At the DFT-r2SCAN level, Y2PdZn [P21/m] shows an interband part of Im ε(ω) at a photon energy of 0.5 eV of 62, an interband part of Im ε(ω) at a photon energy of 0.75 eV of 52, an interband part of Im ε(ω) at a photon energy of 1 eV of 43, an interband part of Im ε(ω) at a photon energy of 1.25 eV of 31, an interband part of Im ε(ω) at a photon energy of 1.5 eV of 21 and an interband part of Im ε(ω) at a photon energy of 2 eV of 12.

At the DFT-r2SCAN level, Ni2PdSi4 [R-3m, #166] shows an interband part of Im ε(ω) at a photon energy of 0.5 eV of 20, an interband part of Im ε(ω) at a photon energy of 0.75 eV of 16, an interband part of Im ε(ω) at a photon energy of 1 eV of 20, an interband part of Im ε(ω) at a photon energy of 1.25 eV of 14, an interband part of Im ε(ω) at a photon energy of 1.5 eV of 11 and an interband part of Im ε(ω) at a photon energy of 2 eV of 15.

At the DFT-r2SCAN level, CaPtAl2 [Cmcm, #63] shows an interband part of Im ε(ω) at a photon energy of 3 eV of 10 and an interband part of Im ε(ω) at a photon energy of 5 eV of 4.9.

According to r²SCAN+U, AgMn2Cl6 [P-31m, #162] has an interband part of Im ε(ω) at a photon energy of 3 eV of 0.22 and an interband part of Im ε(ω) at a photon energy of 5 eV of 1.2.

At the DFT-r2SCAN level, SrPdZn11 [C2/m, #12] shows an interband part of Im ε(ω) at a photon energy of 0.5 eV of 132, an interband part of Im ε(ω) at a photon energy of 0.75 eV of 77, an interband part of Im ε(ω) at a photon energy of 1 eV of 42, an interband part of Im ε(ω) at a photon energy of 1.25 eV of 32, an interband part of Im ε(ω) at a photon energy of 1.5 eV of 26 and an interband part of Im ε(ω) at a photon energy of 2 eV of 19.

According to DFT-r2SCAN, TiNb2Ir9 [P4/mmm, #123] has an interband part of Im ε(ω) at a photon energy of 0.5 eV of 22, an interband part of Im ε(ω) at a photon energy of 0.75 eV of 25, an interband part of Im ε(ω) at a photon energy of 1 eV of 35, an interband part of Im ε(ω) at a photon energy of 1.25 eV of 41, an interband part of Im ε(ω) at a photon energy of 1.5 eV of 24 and an interband part of Im ε(ω) at a photon energy of 2 eV of 43.

According to DFT-r2SCAN, Mg3Ni2Sn [Fd-3m, #227] has an interband part of Im ε(ω) at a photon energy of 3 eV of 12 and an interband part of Im ε(ω) at a photon energy of 5 eV of 4.9.

According to DFT-r2SCAN, SrAu2Ga2Sn [P-3m1, #164] has an interband part of Im ε(ω) at a photon energy of 3 eV of 8.5 and an interband part of Im ε(ω) at a photon energy of 5 eV of 4.2.

At the DFT-r2SCAN level, Mg2RhIn [P6_3/mmc, #194] shows an interband part of Im ε(ω) at a photon energy of 3 eV of 8.1 and an interband part of Im ε(ω) at a photon energy of 5 eV of 4.9.

According to DFT-r2SCAN, CaAgAl3 [Cmcm] has an interband part of Im ε(ω) at a photon energy of 0.5 eV of 61, an interband part of Im ε(ω) at a photon energy of 0.75 eV of 37, an interband part of Im ε(ω) at a photon energy of 1 eV of 20, an interband part of Im ε(ω) at a photon energy of 1.25 eV of 15, an interband part of Im ε(ω) at a photon energy of 1.5 eV of 19 and an interband part of Im ε(ω) at a photon energy of 2 eV of 22.

At the DFT-r2SCAN level, Ca6Si2ON [Fm-3m, #225] shows an interband part of Im ε(ω) at a photon energy of 3 eV of 6.6 and an interband part of Im ε(ω) at a photon energy of 5 eV of 7.0.

At the DFT-r2SCAN level, Sr2Ca6Pt [Fm-3m, #225] shows an interband part of Im ε(ω) at a photon energy of 0.5 eV of 68, an interband part of Im ε(ω) at a photon energy of 0.75 eV of 37, an interband part of Im ε(ω) at a photon energy of 1 eV of 24, an interband part of Im ε(ω) at a photon energy of 1.25 eV of 16, an interband part of Im ε(ω) at a photon energy of 1.5 eV of 10 and an interband part of Im ε(ω) at a photon energy of 2 eV of 6.2.

At the DFT-r2SCAN level, ZrZnSb2 [Amm2, #38] shows an interband part of Im ε(ω) at a photon energy of 3 eV of 15 and an interband part of Im ε(ω) at a photon energy of 5 eV of 9.9.

According to DFT-r2SCAN, RhAl6 [Cmcm, #63] has an interband part of Im ε(ω) at a photon energy of 0.5 eV of 91, an interband part of Im ε(ω) at a photon energy of 0.75 eV of 70, an interband part of Im ε(ω) at a photon energy of 1 eV of 54, an interband part of Im ε(ω) at a photon energy of 1.25 eV of 53, an interband part of Im ε(ω) at a photon energy of 1.5 eV of 47 and an interband part of Im ε(ω) at a photon energy of 2 eV of 39.

At the DFT-r2SCAN level, YbBe2Si2 [P4/nmm] shows an interband part of Im ε(ω) at a photon energy of 0.5 eV of 35, an interband part of Im ε(ω) at a photon energy of 0.75 eV of 37, an interband part of Im ε(ω) at a photon energy of 1 eV of 52, an interband part of Im ε(ω) at a photon energy of 1.25 eV of 21, an interband part of Im ε(ω) at a photon energy of 1.5 eV of 19 and an interband part of Im ε(ω) at a photon energy of 2 eV of 21.

According to DFT-r2SCAN, FeRuSi2 [Pmma] has an interband part of Im ε(ω) at a photon energy of 0.5 eV of 34, an interband part of Im ε(ω) at a photon energy of 0.75 eV of 23, an interband part of Im ε(ω) at a photon energy of 1 eV of 20, an interband part of Im ε(ω) at a photon energy of 1.25 eV of 16, an interband part of Im ε(ω) at a photon energy of 1.5 eV of 14 and an interband part of Im ε(ω) at a photon energy of 2 eV of 14.

According to DFT-r2SCAN, V2Ga3Al4 [C2/m, #12] has an interband part of Im ε(ω) at a photon energy of 0.5 eV of 25, an interband part of Im ε(ω) at a photon energy of 0.75 eV of 21, an interband part of Im ε(ω) at a photon energy of 1 eV of 23, an interband part of Im ε(ω) at a photon energy of 1.25 eV of 27, an interband part of Im ε(ω) at a photon energy of 1.5 eV of 30 and an interband part of Im ε(ω) at a photon energy of 2 eV of 33.

At the DFT-r2SCAN level, La2YHfN4 [P2/m, #10] shows an interband part of Im ε(ω) at a photon energy of 0.5 eV of 1.4, an interband part of Im ε(ω) at a photon energy of 0.75 eV of 2.9, an interband part of Im ε(ω) at a photon energy of 1 eV of 0.69, an interband part of Im ε(ω) at a photon energy of 1.25 eV of 0.31, an interband part of Im ε(ω) at a photon energy of 1.5 eV of 0.27 and an interband part of Im ε(ω) at a photon energy of 2 eV of 1.9.

At the r²SCAN+rVV10 level, SnIrSe3 [P2_1/m, #11] shows an interband part of Im ε(ω) at a photon energy of 3 eV of 14 and an interband part of Im ε(ω) at a photon energy of 5 eV of 10.

At the DFT-r2SCAN level, CuAgAu6 [P4/mmm, #123] shows an interband part of Im ε(ω) at a photon energy of 0.5 eV of 68, an interband part of Im ε(ω) at a photon energy of 0.75 eV of 17, an interband part of Im ε(ω) at a photon energy of 1 eV of 6.8, an interband part of Im ε(ω) at a photon energy of 1.25 eV of 3.4, an interband part of Im ε(ω) at a photon energy of 1.5 eV of 1.9 and an interband part of Im ε(ω) at a photon energy of 2 eV of 2.9.

According to r²SCAN+rVV10, In3Bi [I4/mmm, #139] has an interband part of Im ε(ω) at a photon energy of 3 eV of 11 and an interband part of Im ε(ω) at a photon energy of 5 eV of 1.8.

According to DFT-r2SCAN, Sc3Au4Al7 [C2/m, #12] has an interband part of Im ε(ω) at a photon energy of 3 eV of 16 and an interband part of Im ε(ω) at a photon energy of 5 eV of 8.5.

According to DFT-r2SCAN, ordered Ba0.25Sr0.25Ca0.5In [R-3m, #166] has an interband part of Im ε(ω) at a photon energy of 3 eV of 5.8 and an interband part of Im ε(ω) at a photon energy of 5 eV of 4.4.

At the DFT-r2SCAN level, Y2MgMnC [P4/mmm] shows an interband part of Im ε(ω) at a photon energy of 3 eV of 10 and an interband part of Im ε(ω) at a photon energy of 5 eV of 4.8.